Computed values

* C12H16AuNS (P-1, triclinic): r2SCAN+rVV10 bulk over shear modulus 2.10, longitudinal sound speed 2.86 km/s, transverse sound speed 1.54 km/s, mean sound speed 1.72 km/s, Debye temperature 241 K, minimum lattice thermal conductivity 0.73 W/(m K)
* GaAl2B28 (P1): DFT-r2SCAN bulk over shear modulus 1.09, longitudinal sound speed 11.9 km/s, transverse sound speed 7.65 km/s, mean sound speed 8.40 km/s, Debye temperature 1256 K, minimum lattice thermal conductivity 3.8 W/(m K)
* BaAu6Al (R-3m, rhombohedral): DFT-r2SCAN (remark: metallic, and in good metals electrons carry most of the heat) bulk over shear modulus 4.97, longitudinal sound speed 2.99 km/s, transverse sound speed 1.19 km/s, mean sound speed 1.35 km/s, Debye temperature 142 K, minimum lattice thermal conductivity 0.37 W/(m K)
* Ca2ZnSbN (P4/mmm, tetragonal): DFT-r2SCAN (remark: metallic, and in good metals electrons carry most of the heat) bulk over shear modulus 1.41, longitudinal sound speed 5.41 km/s, transverse sound speed 3.27 km/s, mean sound speed 3.61 km/s, Debye temperature 396 K, minimum lattice thermal conductivity 0.90 W/(m K)
* K3BS3O12 (Ibca, orthorhombic): DFT-r2SCAN bulk over shear modulus 2.28, longitudinal sound speed 4.32 km/s, transverse sound speed 2.27 km/s, mean sound speed 2.54 km/s, Debye temperature 307 K, minimum lattice thermal conductivity 0.81 W/(m K)
* ordered CaPd2Ga0.5Al1.5 (P-4m2, tetragonal): DFT-r2SCAN (remark: metallic, and in good metals electrons carry most of the heat) bulk over shear modulus 4.72, longitudinal sound speed 4.57 km/s, transverse sound speed 1.86 km/s, mean sound speed 2.10 km/s, Debye temperature 235 K, minimum lattice thermal conductivity 0.65 W/(m K)
* TiPtCu (I4mm, tetragonal): DFT-r2SCAN (remark: metallic, and in good metals electrons carry most of the heat) bulk over shear modulus 3.04, longitudinal sound speed 4.81 km/s, transverse sound speed 2.30 km/s, mean sound speed 2.59 km/s, Debye temperature 317 K, minimum lattice thermal conductivity 0.89 W/(m K)
* Sr2Pd6Ge (C2/m): DFT-r2SCAN (remark: metallic, and in good metals electrons carry most of the heat) bulk over shear modulus 2.91, longitudinal sound speed 4.15 km/s, transverse sound speed 2.02 km/s, mean sound speed 2.27 km/s, Debye temperature 252 K, minimum lattice thermal conductivity 0.64 W/(m K)
* Rb2SeF6 (P-3m1, trigonal): DFT-r2SCAN bulk over shear modulus 1.92, longitudinal sound speed 3.44 km/s, transverse sound speed 1.91 km/s, mean sound speed 2.12 km/s, Debye temperature 248 K, minimum lattice thermal conductivity 0.62 W/(m K)
* Cu2CdGeTe2S2 (C2, monoclinic): DFT-r2SCAN bulk over shear modulus 2.43, longitudinal sound speed 4.19 km/s, transverse sound speed 2.16 km/s, mean sound speed 2.42 km/s, Debye temperature 250 K, minimum lattice thermal conductivity 0.57 W/(m K)
* Li3FeF6 (Pna2_1, orthorhombic): r2SCAN+U bulk over shear modulus 1.88, longitudinal sound speed 5.77 km/s, transverse sound speed 3.22 km/s, mean sound speed 3.59 km/s, Debye temperature 495 K, minimum lattice thermal conductivity 1.5 W/(m K)
* TaNiP2 (Pnma, orthorhombic): DFT-r2SCAN (remark: metallic, and in good metals electrons carry most of the heat) bulk over shear modulus 1.77, longitudinal sound speed 6.09 km/s, transverse sound speed 3.46 km/s, mean sound speed 3.84 km/s, Debye temperature 479 K, minimum lattice thermal conductivity 1.3 W/(m K)